Simulation summary

Q: What does r²SCAN give for A15 IrV3 (1 1 1)?
A: The E_vac − E_F is 4.05 eV.

Task: estimate the r²SCAN result for trigonal InNbHfC (10-10) (P-3m1).
Answer: E_vac − E_F 4.01 eV

Q: What does r²SCAN give for tetragonal Al4Mn (2 3 1) (I4/m)?
A: The E_vac − E_F is 4.14 eV.

Task: estimate the r²SCAN result for the (001) surface of FeCo4Ga (C2/m).
Answer: E_vac − E_F 4.42 eV

Task: estimate the r²SCAN result for monoclinic GaFe6 (0 1 0) (C2/m).
Answer: E_vac − E_F 4.70 eV

Q: What does r²SCAN give for trigonal VTi4Ge3 (10-12) (P-31m)?
A: The E_vac − E_F is 4.26 eV.

Task: estimate the r²SCAN result for monoclinic Mo2W2V7 (2 0 -1) (C2/m).
Answer: E_vac − E_F 4.15 eV

Q: What does r²SCAN give for cubic In12AuLa4 (1 1 1) (Im-3m)?
A: The E_vac − E_F is 3.88 eV.

Task: estimate the r²SCAN result for orthorhombic CuPm (1 1 1) (Cmcm).
Answer: E_vac − E_F 3.15 eV

Task: estimate the r²SCAN result for the (110) surface of B19 TiPd (Pmma).
Answer: E_vac − E_F 3.98 eV

Task: estimate the r²SCAN result for orthorhombic Ta5B6 (1 3 1) (Cmmm).
Answer: E_vac − E_F 4.37 eV

Task: estimate the r²SCAN result for the (11-20) surface of Mg2Rh3Bi (P-3m1).
Answer: E_vac − E_F 4.35 eV

Q: What does r²SCAN give for the (111) surface of Hf2N (P42/mnm)?
A: The E_vac − E_F is 4.06 eV.

Q: What does r²SCAN give for the (101) surface of CoAlGe (Pnma)?
A: The E_vac − E_F is 4.23 eV.

Task: estimate the r²SCAN result for monoclinic Ti5Te8 (2 0 -1) (C2/m).
Answer: E_vac − E_F 4.16 eV

Q: What does r²SCAN give for rhombohedral CoFe6Ge (0001) (R-3m)?
A: The E_vac − E_F is 4.61 eV.

Task: estimate the r²SCAN result for orthorhombic CuFe5Hf6 (0 1 1) (Immm).
Answer: E_vac − E_F 3.71 eV

Q: What does r²SCAN give for tetragonal In3Ru (1 1 1) (P42/mnm)?
A: The E_vac − E_F is 4.06 eV.

Q: What does r²SCAN give for monoclinic ordered Hf0.5Zr1.5Se3 (0 0 1) (C2/m)?
A: The E_vac − E_F is 3.27 eV.

Task: estimate the r²SCAN result for orthorhombic Al2CoMn2B2 (1 5 0) (Cmmm).
Answer: E_vac − E_F 5.09 eV

Task: estimate the r²SCAN result for the (10-14) surface of ZrFe3Ge2 (P63/mmc).
Answer: E_vac − E_F 4.33 eV

Task: estimate the r²SCAN result for tetragonal ZnCoSc2 (1 0 3) (P4/mmm).
Answer: E_vac − E_F 3.59 eV

Q: What does r²SCAN give for orthorhombic BiPdCa (1 0 0) (Pnma)?
A: The E_vac − E_F is 2.66 eV.

Q: What does r²SCAN give for rhombohedral Ti6GeN (12-32) (R-3m)?
A: The E_vac − E_F is 3.68 eV.